First-principles data

formula	case	theory	remark	result
MoF₆ adsorbed on Mo(110) with a precoverage of 3.6 CH₃ nm⁻²	slab area 1.12 × 10⁻¹⁴ cm² per cell	rev-vdW-DF2	it may split as it lands	q_Bader(ads) -1.42 e; adsorbate-induced work function change 1.30 eV; largest harmonic frequency of the adsorbed species 644 1/cm
HI adsorbed on Ru(0001)-(2×2)-O with 0.25 ML O in hcp hollows	molecular adsorbate, areal density 0.99 nm⁻²	r²SCAN+rVV10	at best metastable, as a reacted form is lower in r2SCAN+rVV10	total Bader charge summed over the adsorbate atoms, net of nuclear charge 0.18 e; work function shift upon adsorption -0.62 eV
bis(1-dimethylamino-2-propoxo)nickel adsorbed on α-cristobalite SiO2(101) with 4.9 single silanols per nm²	coverage 0.61 per nm², intact	r²SCAN+rVV10	-	total Bader charge summed over the adsorbate atoms, net of nuclear charge 0.15 e; vacuum-level change caused by the adsorbate -1.13 eV